Computed values

## tetragonal (P42/nmc) HfO2 with Al on 12.5% of the cation sites and F on 6.25% of the anion sites, stress-free, one quasi-random Hf28Al4O60F4 cell
r²SCAN results
remark: not checked against measurements; the tetragonal cell is distorted, and is tetragonal only on average; the cell is held, and may deform if free
tr(ε∞)/3: 4.41

## monoclinic (P21/c) ZrO₂ with Gd on 3.12% and Sc on 3.12% of cation sites and compensating vacancies on 1.56% of O sites, stress-free, one quasi-random Zr30GdScO63 cell
r2SCAN+rVV10 results
remark: not checked against measurements
tr(ε∞)/3: 4.83

## tetragonal (P42/nmc) ZrO2 with La on 12.5% of the cation sites and compensating vacancies on 3.12% of the O sites, clamped to the polar phase's (001) plane at +2% biaxial strain, in its own lowest orientation, one quasi-random Zr28La4O62 cell
GGA-PBEsol results
remark: not checked against measurements; the tetragonal cell is distorted, and is tetragonal only on average
tr(ε∞)/3: 5.36

## tetragonal (P42/nmc) HfO2 with Ti on 6.25% of the cation sites, clamped to the polar phase's (111) plane at +3% biaxial strain, in its own lowest orientation, one quasi-random Hf30Ti2O64 cell
r²SCAN results
remark: not checked against measurements; the tetragonal cell is distorted, and is tetragonal only on average
tr(ε∞)/3: 4.75

## polar orthorhombic (Pca21) HfO2 with La on 12.5% of the cation sites and W on 6.25% of the cation sites, stress-free, one quasi-random Hf26La4W2O64 cell
HSE06 results
remark: not checked against measurements
tr(ε∞)/3: 4.45

## Hf₀.₅Zr₀.₅O₂ with the monoclinic P21/c structure, Ni acceptors on 6.25% of the cation sublattice, O-site vacancies (3.12%) providing charge compensation, stress-free, one quasi-random Hf15Zr15Ni2O62 cell
r2SCAN+rVV10 results
remark: not checked against measurements
tr(ε∞)/3: 4.69

## t-HfO₂:Y (P42/nmc) with 6.25% Y on the cation sublattice and 1.56% charge-compensating V_O on the O sublattice, stress-free, one quasi-random Hf30Y2O63 cell
GGA-PBEsol results
remark: not checked against measurements
tr(ε∞)/3: 5.12

## monoclinic (P21/c) ZrO2 with S on 3.12% of the anion sites, stress-free, Zr32O62S2 cell
GGA-PBEsol results
remark: not checked against measurements
tr(ε∞)/3: 5.62